Computed values

Compound & Space group & Method & Result \\
\hline
Na2AgCuF8 & P-1 & r²SCAN & electron density of states mass 7.4 m_e; effective density of conduction states at 300 K 5e+20 per cm³; distance to the next conduction band 0.17 eV; hole mass 3.5 m_e; hole density of states mass 9.9 m_e; effective density of valence states at 300 K 7.9e+20 per cm³ \\
C28H22Ag2Cl2O8 & #2 & r2SCAN+rVV10 & electron density of states mass 6.6 m_e; effective density of conduction states at 300 K 4.3e+20 per cm³; distance to the next conduction band 0.88 eV; hole mass 6.4 m_e; hole density of states mass 5.0 m_e; effective density of valence states at 300 K 2.8e+20 per cm³ \\
AcPrS3 & #62 & r2SCAN+rVV10 & electron density of states mass 0.44 m_e; effective density of conduction states at 300 K 7.3e+18 per cm³; distance to the next conduction band 0.48 eV; hole mass 1.1 m_e; hole density of states mass 2.6 m_e; effective density of valence states at 300 K 1.1e+20 per cm³ \\
Sn2LiKCl6 & #1 & r2SCAN+rVV10 & electron density of states mass 1.1 m_e; effective density of conduction states at 300 K 2.8e+19 per cm³; distance to the next conduction band 0.46 eV; hole mass 1.7 m_e; hole density of states mass 1.6 m_e; effective density of valence states at 300 K 5.3e+19 per cm³ \\
HfK2Br5Cl & #107 & r2SCAN+rVV10 & electron density of states mass 2.9 m_e; effective density of conduction states at 300 K 1.2e+20 per cm³; distance to the next conduction band 0.02 eV; hole mass 1.4 m_e; hole density of states mass 4.3 m_e; effective density of valence states at 300 K 2.3e+20 per cm³ \\
PdSrO2 & #63 & r²SCAN & electron density of states mass 4.2 m_e; effective density of conduction states at 300 K 2.1e+20 per cm³; distance to the next conduction band 0.13 eV; hole mass 1.3 m_e; hole density of states mass 11 m_e; effective density of valence states at 300 K 9.3e+20 per cm³ \\
KFrSe5 & #8 & r2SCAN+rVV10 & electron density of states mass 0.83 m_e; effective density of conduction states at 300 K 1.9e+19 per cm³; distance to the next conduction band 0.88 eV; hole mass 1.4 m_e; hole density of states mass 2.0 m_e; effective density of valence states at 300 K 7.3e+19 per cm³ \\
Ce2SeS2 & #71 & r2SCAN+rVV10 & electron density of states mass 1.3 m_e; effective density of conduction states at 300 K 3.9e+19 per cm³; distance to the next conduction band of its spin 0.14 eV; hole density of states mass 27 m_e; effective density of valence states at 300 K 3.5e+21 per cm³; distance to the next valence band of its spin 0.00 eV \\
Cu2BaSe2 & #62 & r²SCAN & electron density of states mass 0.29 m_e; effective density of conduction states at 300 K 3.8e+18 per cm³; distance to the next conduction band 0.12 eV; hole mass 0.62 m_e; hole density of states mass 0.81 m_e; effective density of valence states at 300 K 1.8e+19 per cm³ \\
In2BiSrO6 & #146 & r²SCAN & electron density of states mass 3.8 m_e; effective density of conduction states at 300 K 1.9e+20 per cm³; distance to the next conduction band of its spin 3.02 eV; hole mass 7.5 m_e; hole density of states mass 11 m_e; effective density of valence states at 300 K 9.6e+20 per cm³ \\
OsK2O2Cl4 & #139 & r²SCAN & electron density of states mass 16 m_e; effective density of conduction states at 300 K 1.6e+21 per cm³; distance to the next conduction band 0.00 eV; hole mass 2.3 m_e; hole density of states mass 6.0 m_e; effective density of valence states at 300 K 3.7e+20 per cm³ \\
MgCu2F8 & #14 & r²SCAN & electron density of states mass 3.6 m_e; effective density of conduction states at 300 K 1.7e+20 per cm³; distance to the next conduction band 0.00 eV; hole mass 4.3 m_e; hole density of states mass 19 m_e; effective density of valence states at 300 K 2e+21 per cm³ \\
C6H15NO4 & C2 & r2SCAN+rVV10 & electron density of states mass 5.0 m_e; effective density of conduction states at 300 K 2.8e+20 per cm³; distance to the next conduction band 0.47 eV; hole mass 33 m_e; hole density of states mass 18 m_e; effective density of valence states at 300 K 1.9e+21 per cm³ \\
Mg2Ni(SeO3)2Cl2 & C2/m & r2SCAN+U & electron density of states mass 25 m_e; effective density of conduction states at 300 K 3.2e+21 per cm³; distance to the next conduction band of its spin 0.53 eV; hole mass 9.9 m_e; hole density of states mass 7.6 m_e; effective density of valence states at 300 K 5.3e+20 per cm³ \\
FeSrIO6 & #149 & r²SCAN & electron density of states mass 3.0 m_e; effective density of conduction states at 300 K 1.3e+20 per cm³; distance to the next conduction band of its spin 0.30 eV; hole mass 15 m_e; hole density of states mass 19 m_e; effective density of valence states at 300 K 2e+21 per cm³ \\
Mn3VCl8 & R-3m & r2SCAN+U+rVV10 & electron density of states mass 8.6 m_e; effective density of conduction states at 300 K 6.3e+20 per cm³; distance to the next conduction band of its spin 0.00 eV; hole mass 14 m_e; hole density of states mass 21 m_e; effective density of valence states at 300 K 2.4e+21 per cm³ \\